DFT results

BF3 adsorption complex on clean Pt(111), intact molecule, surface coverage 0.94 nm^-2 by r²SCAN+rVV10 => shortest non-bonded adsorbate F to surface Pt distance 3.14 Å, largest change in B-F bond length on adsorption 0.004 Å